First-principles data

| Formula | Symmetry | System | Functional | Defect formation energy [eV] |
|---|---|---|---|---|
| ordered Zr0.5Ti0.5C | P4/mmm, no. 123 | neutral vacant C site (next to 4 Ti and 2 Zr), 32-atom supercell, elemental reference states | GGA-PBE | 0.52 |